Calculated properties

- CO2 [Pa-3], P on O's site: the study of a defect (r2SCAN+rVV10, along one configuration coordinate) (remark: relaxed again to a volume 8% smaller than its try's) defect emission linewidth (FWHM) at T = 300 K 0.54 eV, defect electron-phonon coupling strength (Huang-Rhys S) 2.9
- wolframite-type O₄ScTa [P2/c], Sb_O: the study of a defect (r2SCAN, along one configuration coordinate) defect emission linewidth (FWHM) at T = 300 K 0.58 eV, defect electron-phonon coupling strength (Huang-Rhys S) 13.7